{"compound": "orthorhombic perovskite calcium titanate", "system": "point defect Lu_Ca, substituted fraction x = 1/8", "method": "PBEsol", "energy of substitution [eV]": -0.70}
{"compound": "ZrTiSe4", "space_group": "P2/m", "system": "Ga substituting for Ti, 1 in 4", "method": "GAM", "remark": "doubtful: it includes the strain energy of another functional's geometry", "energy of substitution [eV]": 2.09}